DFT results

half-Heusler TiPtGe was studied in HISS, where its shear modulus (Hill average) equals 77.24 GPa, its Young's modulus (Hill average) equals 203.3 GPa, its elastic constant C11 equals 253.1 GPa, its elastic constant C12 equals 149.5 GPa, its elastic constant C44 equals 101.0 GPa and its Poisson's ratio (Hill average) equals 0.316.

Within HISS, the (100) facet of potassium platinum antimonide (K$_{2}$PtSb$_{2}$) (Cmcm) (6.9 Å thick) is found to have an ionization potential of 3.29 eV.

$\mathrm{Al_{In}}$ in Mg-Pd-In compound Mg$_{2}$Pd$_{9}$In (P4/mmm) (1 in every 4 substituted) was studied in rMS-RPBEl, where its density of states within about 0.4 eV of the Fermi level equals 0.834 states/eV per atom.

the W-Mo compound W$_{5}$Mo$_{4}$ (C2/m) was studied in HSE06 hybrid DFT, where its calculated band gap equals 0.00 eV.

Vanadium at the tantalum position (12-fold site) in tantalum boride (Ta$_{3}$B$_{2}$) (P4/mbm) (1 in every 18 substituted) was studied in HSE06 hybrid DFT (remark: doubtful: it includes the strain energy of another functional's geometry), where its substitution energy equals -0.28 eV.

Fe2CoPd9 (P4/mmm) was studied in DFT (PBEsol), where its density of states within about 0.4 eV of the Fermi level equals 1.141 states/eV per atom, its spin polarisation near the Fermi level equals -53.74 % and its largest spin moment on one atom equals 3.288 μB.

$\mathrm{As_{S}}$ (site 6 of 6) in TaSn$_{4}$S$_{6}$Se$_{4}$ (P3m1) (1 in every 18 substituted) was studied in DFT-LDA, where its density of states within about 0.4 eV of the Fermi level equals 0.327 states/eV per atom.

The (110) facet of Sc-Fe-Al compound Sc$_{4}$FeAl$_{3}$ (P4/mmm) (4.5 Å thick) was studied in DFT (PBEsol), where its mean distance to the nearest neighbour equals 2.627 Å, its distance between the film's outermost nuclei equals 3.234 Å and its shortest distance between two atoms equals 2.270 Å.

V2TiMoO8(010) (Immm) (9.8-Å-thick slab) was studied in r2SCAN meta-GGA, where its net magnetic moment equals 0.33 μB per atom.

The (100) facet of Ta-Mo compound Ta$_{5}$Mo$_{4}$ (I4/mmm) (9.6 Å thick) was studied in HSE06 hybrid DFT, where its work function equals 3.97 eV.

Within r²SCAN+SOC, strontium copper zirconium selenide (Sr$_{2}$Cu$_{2}$ZrSe$_{5}$) (C2/m) is found to have a calculated gap between filled and empty levels of 0.112 eV.

Ni substituting for Si in Si2CN4 (Pc) (1 in 8) was studied in DFT (PBEsol) (remark: doubtful: the cell isn't fully relaxed), where its net spin moment of the cell equals 2 μB and its largest spin moment on one atom equals 1.057 μB.